| crystal | case | theory | remark | ΔE_ads for the molecularly adsorbed state (negative = stable) [eV] |
|---|---|---|---|---|
| methylated a-SiO2 representing SiOCH, with surface densities of 2.8 nm⁻² for Si-CH3 and 1.4 nm⁻² for OH | imidazole adsorbed, 1.45 nm² of surface per supercell | r²SCAN+rVV10 | not checked against measurements; one patch of a glass that a learned potential made; the slab may have a lower form | -1.08 |